Calculated properties

## an extra Ar atom in amorphous TiSi, in one cell, at the most stable site, with nearby atoms Ti 2.58, Ti 2.60, Si 2.81, Si 2.83, Ti 3.15, Ti 3.25 Å away, without zero-point energy
RPBE on rescaled r2SCAN geometries results
remark: not checked against measurements; a site's energy may be too low, if the glass itself settled; a most stable site has a host atom moved to another place, and a lower one may have been missed; a learned potential made the glass
E_sol per atom at the most stable site, Ar gas reference: 4.09 eV